| Crystal | Space group | Functional | Remark | Formation enthalpy [eV atom⁻¹] | experiment |
|---|---|---|---|---|---|
| ScBiS | P4/nmm, tetragonal | LAK | - | -0.9 | - |
| MoCoNi2 | P4/mmm, tetragonal | MACE-MPA-0 (machine-learned potential) | - | 0.0 | - |
| Mo3NP | Cmcm | MACE-MPA-0 (machine-learned potential) | - | -0.4 | - |
| Pt3Se4 | C2/m, monoclinic | r²SCAN+rVV10 | doubtful: it includes the strain energy of another functional's geometry | -0.2 | - |
| Ca4PtAg | C2/c, monoclinic | r²SCAN | - | -0.5 | - |
| ZnSe | P63/mmc | MACE-MPA-0 (machine-learned potential) | doubtful: it includes the strain energy of another functional's geometry | -0.4 | ZnSe (F-43m): formation enthalpy = -163 kJ/mol, or -0.8447 eV/atom (298 K) |
| W2TiS6 | P-6m2, hexagonal | PET-OMat-S (machine-learned potential) | doubtful: it includes the strain energy of another functional's geometry | -0.9 | - |
| MgHf2C | R3m, rhombohedral | rev-vdW-DF2 | doubtful: it includes the strain energy of another functional's geometry | -0.5 | - |
| LaNa3Se3 | R-3, rhombohedral | PET-OMAD-S (machine-learned potential) | - | -1.3 | - |
| B7N5P2 | I-4m2, tetragonal | PET-MAD-S 1.6 (machine-learned potential) | - | -0.7 | - |
| Zr3NbTa6Si8 | P1 | PBEsol | - | -0.8 | - |
| ZrSPo | Pnma, orthorhombic | rev-vdW-DF2 | doubtful: it includes the strain energy of another functional's geometry | -1.2 | - |